Simulation summary

- Au₂Se₄O₁₁ (C2/c, monoclinic), gold self-interstitial (Auᵢ): HSE06 hybrid DFT (remark: further charges may be stable) transition level above valence band (+3/+2) 0.29 eV, transition level below conduction band (+3/+2) 2.69 eV, transition level above valence band (+2/+1) 0.66 eV, transition level below conduction band (+2/+1) 2.32 eV
- Sn5(BF4)F9 (P21/c), Ge on B's site: HSE06 hybrid DFT transition level above valence band (+1/-1) 2.02 eV, transition level below conduction band (+1/-1) 2.90 eV